First-principles data

crystal & symmetry & system & theory & remark & result \\
\hline
In$_2$GaP$_3$ & P3m1 & -1.5% (0001) biaxial strain & vdW-DF2 & - & energy relative to the unstrained cell 4.472 meV/atom; mean in-plane stress, positive in tension -1.818 GPa \\
Ga$_4$SiO$_8$ & C2/m & +1.5% (001) biaxial strain & PBEsol & - & energy relative to the unstrained cell 4.831 meV/atom; mean in-plane stress, positive in tension 4.880 GPa \\
Sc$_3$InN$_4$ & Pm$\bar{3}$m & -2% uniaxial strain parallel to [111] & r2SCAN & - & energy relative to the unstrained cell 5.851 meV/atom; uniaxial stress, positive in tension -7.521 GPa \\
Ga$_2$AlPAs$_2$ & I$\bar{4}$m2 & +1.6% equibiaxial strain in (001), other strain components zero & LDA & - & energy relative to the unstrained cell 5.972 meV/atom; mean in-plane stress, positive in tension 2.726 GPa \\
Zn2Ga2O5 & R3m & +3% biaxial strain in the (10-10) plane & MACE-MPA-0 (machine-learned potential) & - & energy relative to the unstrained cell 11.97 meV/atom; mean in-plane stress, positive in tension 5.545 GPa \\
Ti$_4$Cr & I4/m & -1.5% (001) biaxial strain & CHGNet 0.3.0 (machine-learned potential) & - & energy relative to the unstrained cell 1.360 meV/atom; mean in-plane stress, positive in tension -0.715 GPa \\
GaAl$_2$N$_2$P & Cm & +2.4% (100) biaxial strain & PBEsol & - & energy relative to the unstrained cell 13.27 meV/atom; mean in-plane stress, positive in tension 6.527 GPa \\
InSbS$_3$ & C2/m & +0.5% (100) biaxial strain & LDA & - & energy relative to the unstrained cell 0.388 meV/atom; mean in-plane stress, positive in tension 0.533 GPa \\
PNO & Cc & +2% (001) biaxial strain & vdW-DF3-opt2 & - & energy relative to the unstrained cell 2.067 meV/atom; mean in-plane stress, positive in tension 1.439 GPa \\
SiO2 & C2221 & +2.4% shear strain between [100] and [010] & MACE-MPA-0 (machine-learned potential) & - & energy relative to the unstrained cell 0.618 meV/atom; shear stress 0.539 GPa \\
double perovskite Ba$_2$HoSbO$_6$ & - & -4.5% (001) biaxial strain & PBEsol & not the ground state; doubtful: the cells may be in different spin or electronic states, so their differences needn't come from the stated change & energy relative to the unstrained cell 83.38 meV/atom \\
YNbO$_4$ & P2/c & -2.4% uniaxial strain parallel to [100] & PBEsol & - & energy relative to the unstrained cell 5.191 meV/atom; uniaxial stress, positive in tension -5.694 GPa \\
Sr2SiF8 & C2/m & +3% uniaxial strain along [001], other dimensions held & TM & - & energy relative to the unstrained cell 4.137 meV/atom; uniaxial stress, positive in tension 4.006 GPa \\
WMoPt$_4$ & P4/mmm & +2.4% uniaxial strain parallel to [001] & TPSS & doubtful & energy relative to the unstrained cell 8.293 meV/atom \\
MoSi2-type Au$_2$Al & - & +1% (110) biaxial strain & PET-OMAD-S (machine-learned potential) & - & energy relative to the unstrained cell 1.313 meV/atom; mean in-plane stress, positive in tension 1.274 GPa \\
AgAlSe2 & P3m1 & -1% biaxial strain in the (0001) plane & LDA & - & energy relative to the unstrained cell 1.722 meV/atom; mean in-plane stress, positive in tension -1.328 GPa \\
Al4P2AsSb & R3m & +3% biaxial strain in the (0001) plane, other dimensions held & GFN1-xTB (tight binding) & - & energy relative to the unstrained cell 18.81 meV/atom; mean in-plane stress, positive in tension 4.190 GPa \\
Cu2InGaSe4 & I-4 & +2% uniaxial strain along [110] & SevenNet-0 (machine-learned potential) & - & energy relative to the unstrained cell 1.335 meV/atom; uniaxial stress, positive in tension 0.892 GPa \\
PtAg$_3$ & Pm$\bar{3}$m & -1% (111) biaxial strain & EAM (force field) & - & energy relative to the unstrained cell 2.539 meV/atom; mean in-plane stress, positive in tension -2.635 GPa \\
TaMnIrAl & F$\bar{4}$3m & -0.75% uniaxial strain parallel to [111] & LDA & - & energy relative to the unstrained cell 0.836 meV/atom; uniaxial stress, positive in tension -2.648 GPa \\
TlHfS$_2$Cl & P2$_1$/m & uniaxial [010] strain of +3%, laterally clamped & OFR2 & - & energy relative to the unstrained cell 6.236 meV/atom; uniaxial stress, positive in tension 2.655 GPa \\
full-Heusler NbFe2Al & Fm-3m & -1% biaxial strain in the (110) plane & r2SCAN & - & energy relative to the unstrained cell 4.130 meV/atom; mean in-plane stress, positive in tension -5.019 GPa \\
Sc2Se3 & Immm & +1% uniaxial strain along [010], other dimensions held & PET-OMat-S (machine-learned potential) & - & energy relative to the unstrained cell 1.024 meV/atom; uniaxial stress, positive in tension 1.309 GPa \\
RhSn2 & Fm-3m & -1% biaxial strain in the (001) plane & PET-MAD-S 1.6 (machine-learned potential) & - & energy relative to the unstrained cell 1.791 meV/atom; mean in-plane stress, positive in tension -1.369 GPa \\